{"formula": "gas-phase reaction AsH2(nPr) → AsH3 + propene", "xc": "ωB97M-V//PBE0-D3(BJ)", "remark": "not checked against measurements", "single-step enthalpy barrier at 298 K [kJ mol⁻¹]": 273.0, "Gibbs activation energy of the one-step reaction at 298 K and 1 bar [kJ mol⁻¹]": 272, "Gibbs activation energy of the one-step reaction at 500 K and 1 bar [kJ mol⁻¹]": 271, "Gibbs activation energy of the one-step reaction at 700 K and 1 bar [kJ mol⁻¹]": 269}
{"formula": "the gas-phase reaction Sn(OEt)4 + H2S → Sn(OEt)3(SH) + EtOH", "xc": "CCSD(T)//PBE0-D3(BJ)", "remark": "not checked against measurements; the barrier from the reactants' complex may be much higher", "enthalpy of activation at 298 K (one step, relative to separated reactants) [kJ mol⁻¹]": 6.1}